DFT results

Calculations on cubic BST 50/50 (Fm-3m, no. 225) with DFT (PBEsol) (remark: doubtful: the cell and its end members may not have kept one structure) yield an excess enthalpy over a mechanical mixture of I4/mcm SrTiO3 and I4/mcm BaTiO3 of 7.929 meV per atom.